compound  space group  case  theory  remark  result
SbB₂N₃  Cmcm, No. 63  -  rev-vdW-DF2  -  electronic density of states near the Fermi level (within about 0.4 eV) 0.298 states/eV per atom
SnCd2Zn3O6  P3m1  -  r2SCAN meta-GGA  -  electronic density of states near the Fermi level (within about 0.4 eV) 0.066 states/eV per atom
Nb₃ReS₄Se₄  P3m1, No. 156  -  DFT-LDA  -  electronic density of states near the Fermi level (within about 0.4 eV) 0.668 states/eV per atom
Fe₂IrPd  P4/mmm, No. 123  -0.8% (001) biaxial strain  DFT (PBE)  doubtful: the average over energy may be far from the value at the Fermi level itself, and can even change the other way  electronic density of states near the Fermi level (within about 0.4 eV) 0.822 states/eV per atom
Li3Fe3TeO8  R-3m  +1.6% uniaxial strain along [0001], other dimensions held  r²SCAN+rVV10  doubtful  electronic density of states near the Fermi level (within about 0.4 eV) 0.235 states/eV per atom; spin polarization near the Fermi level -99.98 %
Mn₂IrPd  P4/mmm, No. 123  -  LDA (VWN)  doubtful  electronic density of states near the Fermi level (within about 0.4 eV) 1.070 states/eV per atom
rhombohedral Sb  R3̄m, No. 166  -  r2SCAN meta-GGA  doubtful  electronic density of states near the Fermi level (within about 0.4 eV) 0.126 states/eV per atom
Nb₂MoRu₉  P4/mmm, No. 123  -1.5% (110) biaxial strain  DFT (PBE)  -  electronic density of states near the Fermi level (within about 0.4 eV) 1.034 states/eV per atom; strain energy Es 12.40 meV atom⁻¹; half-trace of the in-plane stress tensor (compression negative) -9.036 GPa
K₃W₄O₁₂  Im3̄m, No. 229  -2% uniaxial strain parallel to [001]  DFT (PBEsol)  -  electronic density of states near the Fermi level (within about 0.4 eV) 0.170 states/eV per atom; strain energy Es 8.245 meV atom⁻¹; longitudinal stress in uniaxial tension (+) or compression (−) -11.10 GPa
Co₂Ni₅Al₇  P2/m, No. 10  +2.4% (010) biaxial strain  DFT-LDA  -  electronic density of states near the Fermi level (within about 0.4 eV) 0.479 states/eV per atom; strain energy Es 9.352 meV atom⁻¹; half-trace of the in-plane stress tensor (compression negative) 5.875 GPa
Sr₃CrN₃  P6₃/m, No. 176  under 5 GPa  r2SCAN meta-GGA  -  electronic density of states near the Fermi level (within about 0.4 eV) 0.236 states/eV per atom
NiMn  P4/mmm, No. 123  -1.5% uniaxial strain parallel to [001]  r2SCAN meta-GGA  doubtful  electronic density of states near the Fermi level (within about 0.4 eV) 0.651 states/eV per atom
NaFeO₂  R3̄m, No. 166  without spin polarization  DFT (PBEsol)  doubtful  electronic density of states near the Fermi level (within about 0.4 eV) 0.964 states/eV per atom
PbSi₇C₄  P3m1, No. 156  -  DFT-LDA  -  electronic density of states near the Fermi level (within about 0.4 eV) 0.185 states/eV per atom
ZnCdPbO₃  P4mm, No. 99  under 1.5 GPa  r2SCAN meta-GGA  -  electronic density of states near the Fermi level (within about 0.4 eV) 0.043 states/eV per atom
MnFe₂Pt₄Ni₅  Pmm2, No. 25  -  DFT-LDA  -  electronic density of states near the Fermi level (within about 0.4 eV) 1.018 states/eV per atom; spin polarization near the Fermi level -23.04 %; largest local magnetic moment (spin contribution) 3.107 μB
PtNi3HfSi  P3m1  -  vdW-DF2  -  electronic density of states near the Fermi level (within about 0.4 eV) 0.659 states/eV per atom
Mo2C  Pbcn  -  DFT (PBE)  -  electronic density of states near the Fermi level (within about 0.4 eV) 0.577 states/eV per atom
ZrTaAl₂  P3m1, No. 156  -  DFT (PBE)  -  electronic density of states near the Fermi level (within about 0.4 eV) 0.795 states/eV per atom
YInGaSb3  C2/m  -  LAK  -  electronic density of states near the Fermi level (within about 0.4 eV) 0.453 states/eV per atom
Ru₅Co₃Al₈  Pmmm, No. 47  strained +2.25% in shear between [010] and [001]  optB88-vdW  -  electronic density of states near the Fermi level (within about 0.4 eV) 0.592 states/eV per atom
Fe₃Se₄  C2/m, No. 12  without spin polarization  DFT-LDA  -  electronic density of states near the Fermi level (within about 0.4 eV) 0.930 states/eV per atom
CrTiNbN₃  P3̄m1, No. 164  +2.4% uniaxial strain parallel to [0001]  RPBE  -  electronic density of states near the Fermi level (within about 0.4 eV) 0.453 states/eV per atom; spin polarization near the Fermi level 5.30 %; largest local magnetic moment (spin contribution) 2.364 μB
RbAu₄Ga₆  P6̄m2, No. 187  -  r2SCAN meta-GGA  -  electronic density of states near the Fermi level (within about 0.4 eV) 0.294 states/eV per atom
NbW₂MoS₈  P3m1, No. 156  -3% (0001) biaxial strain  DFT-LDA  -  electronic density of states near the Fermi level (within about 0.4 eV) 0.198 states/eV per atom
Mo₂SiGe₃  Pm, No. 6  (001)-plane biaxial strain: +3%, cell clamped out of plane  DFT (PBEsol)  -  electronic density of states near the Fermi level (within about 0.4 eV) 0.146 states/eV per atom; strain energy Es 32.60 meV atom⁻¹; half-trace of the in-plane stress tensor (compression negative) 10.91 GPa
Hf₂ZrTi₃N₆  Cm, No. 8  -  rev-vdW-DF2  -  electronic density of states near the Fermi level (within about 0.4 eV) 0.374 states/eV per atom
Hf₃NbFe₈  P3m1, No. 156  FM spin arrangement  DFT (PBE)  -  electronic density of states near the Fermi level (within about 0.4 eV) 0.963 states/eV per atom; spin polarization near the Fermi level -6.10 %; largest local magnetic moment (spin contribution) 1.936 μB
Ba2LaAl3O9  P-3m1  on the lattice of Ba2LaFe3O9  DFT-LDA  doubtful  electronic density of states near the Fermi level (within about 0.4 eV) 0.543 states/eV per atom
Nb4Pd3P8  P-4m2  at 6 GPa  AM05  -  electronic density of states near the Fermi level (within about 0.4 eV) 0.400 states/eV per atom
TaVO₄  P4̄2₁m, No. 113  -  DFT-LDA  -  electronic density of states near the Fermi level (within about 0.4 eV) 0.392 states/eV per atom; spin polarization near the Fermi level 76.77 %; largest local magnetic moment (spin contribution) 1.621 μB
Ti₄Co₇Ge₆  Im3̄m, No. 229  -  RPBE  doubtful  electronic density of states near the Fermi level (within about 0.4 eV) 0.693 states/eV per atom